Computed values

formula, space group, system, method, remark, magnetization M [μB per atom]
BiFeSrBaO6, F-43m, at 2 GPa, PBEsol, not the ground state, 0.3